Task: estimate the PBEsol result for Al3P2Sb (space group P3m1).
Answer: calculated direct band gap 0.702 eV

Q: What does r2SCAN give for ordered Sn0.125Si0.875 (space group Cm, #8) (at the lattice parameters of GeSi7)?
A: The calculated direct band gap is 0.597 eV.

Q: What does PBE give for PbSi2Ge3 (space group C222, #21)?
A: The electronic density of states near the Fermi level (within about 0.4 eV) is 0.086 states/eV per atom and the energy relative to the I-4m2 ordering is 0.077 meV per atom.

Q: What does LDA give for ordered Cd0.5Zn0.5S (space group R3m, #160)?
A: The calculated VBM–CBM gap is 1.25 eV.

Q: What does r2SCAN give for BiLiF6 (space group R-3, #148)?
A: The calculated VBM–CBM gap is 3.32 eV.

Task: estimate the PBEsol result for PbZrSn2O6 (space group Fm-3m, #225).
Answer: atomic volume 14.4 Å^3/atom

Q: What does LDA give for MoTaP2Cl2 (space group P-6m2, #187)?
A: The E_f is -0.60 eV atom⁻¹.

Task: estimate the r2SCAN result for TaTi3Hf2N6 (space group Cm, #8).
Answer: electronic density of states near the Fermi level (within about 0.4 eV) 0.369 states/eV per atom

Q: What does PET-OMat-S (machine-learned potential) give for B2NSb (space group P-6m2, #187) (remark: doubtful: it includes the strain energy of another functional's geometry)?
A: The E_f is 1.63 eV atom⁻¹.

Task: estimate the r2SCAN+rVV10 result for WSnO5 (space group I4mm, #107).
Answer: calculated VBM–CBM gap 2.57 eV

Q: What does PW91 give for GaAlSbBi (space group P3m1) (+1.5% biaxial strain in the (0001) plane)?
A: The atomic volume is 32.8 Å^3/atom.

Task: estimate the PET-OMat-S+D3(BJ) (machine-learned potential) result for AlInSc3N5 (space group R3m, #160) (under biaxial strain of +1% in the (0001) plane).
Answer: atomic volume 11.1 Å^3/atom

Q: What does PBEsol give for VOS (space group Cmmm, #65) (at 8 GPa)?
A: The electronic density of states near the Fermi level (within about 0.2 eV) is 0.560 states/eV per atom, the near-E_F spin polarization is 31.59 % and the largest local spin magnetic moment μ_spin is 1.120 Bohr magnetons.

Q: What does PBE0@PBE give for ZnP2O6 (space group C2/c, #15)?
A: The calculated VBM–CBM gap is 7.44 eV.

Q: What does PBE give for Ga2InScN4 (space group Pm, #6)?
A: The unit cell dimension a is 5.373 Å, the cell parameter along the b axis is 3.370 Å, the unit-cell edge length c is 5.934 Å, the mass density is 5.490 g/cm3, the mean nearest-neighbor separation is 2.009 Å and the lattice parameter β (conventional cell) is 90.10 deg.

Q: What does revPBE give for Mg3Zn3S5Se (space group P3m1)?
A: The calculated VBM–CBM gap is 2.24 eV.

Task: estimate the PBE result for InTl4AlSb6 (space group Cm).
Answer: electronic density of states near the Fermi level (within about 0.4 eV) 0.137 states/eV per atom

Q: What does PBEsol give for sphalerite-type CdTe (uniaxial [111] strain of -0.5%)?
A: The unit cell dimension a is 6.489 Å, the mass density is 5.835 g/cm3, the mean nearest-neighbor separation is 2.808 Å, the shortest Te nearest-neighbour distance is 2.808 Å, the distance from tellurium to the furthest atom in its first coordination sphere is 2.811 Å and the mean strain normal to the load axis is 0.148 %.
In experiments on unstrained CdTe (F-43m), the density is 5.854 g/cm³ (single crystal, 293 K). In experiments on unstrained CdTe (zincblende, F-43m), a = 6.48 Å (300 K).

Task: estimate the PBE result for an atomically thin sheet of GaIn5S6 (at the lattice parameters of In5GaSe6).
Answer: calculated VBM–CBM gap 1.28 eV

Q: What does r2SCAN give for PtCoNiAl (space group P4mm) (remark: doubtful: it includes the strain energy of another functional's geometry)?
A: The E_f is -0.32 eV atom⁻¹.

Q: What does GFN1-xTB (tight binding) give for GeSi5C6 (space group P3m1, #156) (at 4 GPa)?
A: The atomic volume is 11.2 Å^3/atom.

Q: What does PET-OMAD-S (machine-learned potential) give for Al2Ga3InN6 (space group R3, #146) (under biaxial strain of +1.5% in the (0001) plane)?
A: The strain energy is 6.166 meV per atom and the average in-plane stress (tensile positive) is 5.487 GPa.

Task: estimate the PBE result for Sn2CuAg5 (space group Pm, #6) (+3% biaxial strain in (001), no Poisson relaxation).
Answer: strain energy 11.54 meV per atom

Q: What does PW91 give for RuBaO3 (space group Imma, #74) (at the lattice parameters of SrRuO3)?
A: The electronic density of states near the Fermi level (within about 0.4 eV) is 0.667 states/eV per atom.